Computed values

RPBE predicts that hexagonal gallium nitride (GaN) (P6$_{3}$mc) (wurtzite structure, in shear on (10-11) along [-12-10], other stresses relaxed) (remark: not checked against measurements) has an engineering shear strain at the peak stress of 31.5 %.
r2SCAN meta-GGA gives LiTaO3 (R3c) (LiNbO3-type structure, in shear on (0001) along [-1100], other stresses relaxed) (remark: not checked against measurements; the functionals may not fail in the same way; in r2SCAN an instability sets in before the peak) an engineering shear strain at the peak stress of 19.2 %.